DFT results

| formula | space group | method | result |
|---|---|---|---|
| NaO12P4Y | No. 14 | r²SCAN | V_zz(Na) 0.74 ×10²¹ V/m²; electric field gradient asymmetry η at the sodium nucleus 0.82; Na NQCC (absolute value) 1.87 MHz; position of the highest-frequency peak in the sodium NQR spectrum 1.04 MHz; V_zz(Y) 5.47 ×10²¹ V/m²; electric field gradient asymmetry η at the yttrium nucleus 0.62 |
| AlGeLaZn2 | No. 129 | r²SCAN | V_zz(La) 5.84 ×10²¹ V/m²; electric field gradient asymmetry η at the lanthanum nucleus 0.00; La NQCC (absolute value) 29.1 MHz; position of the highest-frequency peak in the lanthanum NQR spectrum 6.24 MHz; V_zz(Al) -2.15 ×10²¹ V/m²; electric field gradient asymmetry η at the aluminum nucleus 0.00 |